Calculated properties

r2SCAN gives VMnRu4Si2 (R-3m) a heat of formation of -0.6 eV atom⁻¹.

r2SCAN gives TiNb12Al3 (Pmmm, #47) an interband part of Im ε(ω) at a photon energy of 0.5 eV of 121, an interband part of Im ε(ω) at a photon energy of 0.75 eV of 70, an interband part of Im ε(ω) at a photon energy of 1 eV of 53, an interband part of Im ε(ω) at a photon energy of 1.25 eV of 46, an interband part of Im ε(ω) at a photon energy of 1.5 eV of 36 and an interband part of Im ε(ω) at a photon energy of 2 eV of 27.

r2SCAN+rVV10 shifted to the HSE06 gap gives ZrAs2Te (Pm, #6) a calculated blueshift of the absorption onset from the bandgap of 0.51 eV, a photon energy hν at the 10 per micron onset of direct absorption of 1.00 eV, an α at 589 nm (direct transitions only) of 50 per μm and a theoretical maximum power conversion efficiency of a 0.5 μm thick solar cell from direct absorption of 1.8 %.

r2SCAN+rVV10 gives Sr2HgO2I2 (C2/m) a heat of formation of -2.0 eV atom⁻¹.